## amorphous La0.6P0.4O1.9 gate dielectric on GaN
dielectric-dependent PBE0 results
remark: a learned potential made the glass
theoretical gate dielectric bandgap: 7.24 eV

## amorphous AlLuO3 gate dielectric on GaN
dielectric-dependent PBE0 results
remark: a learned potential made the glass
theoretical gate dielectric bandgap: 6.40 eV

## amorphous Ta0.7La0.3O2.2 gate dielectric on GaN
dielectric-dependent PBE0 results
remark: a learned potential made the glass
theoretical gate dielectric bandgap: 5.73 eV

## amorphous Si0.6Ge0.4O2 gate dielectric on GaN
dielectric-dependent PBE0 results
remark: a learned potential made the glass
theoretical gate dielectric bandgap: 8.54 eV

## amorphous BeO gate dielectric on GaN
dielectric-dependent PBE0 results
remark: a learned potential made the glass
theoretical gate dielectric bandgap: 8.34 eV

## amorphous BaTiO3 gate dielectric on GaN
dielectric-dependent PBE0 results
remark: a learned potential made the glass
theoretical gate dielectric bandgap: 5.89 eV

## amorphous Al0.5Zr0.5O1.07N0.46 gate dielectric on 4H-SiC
dielectric-dependent PBE0 results
remark: a learned potential made the glass
theoretical gate dielectric bandgap: 4.40 eV

## amorphous Al0.5La0.5O0.91N0.39 gate dielectric on 4H-SiC
dielectric-dependent PBE0 results
remark: a learned potential made the glass
theoretical gate dielectric bandgap: 4.23 eV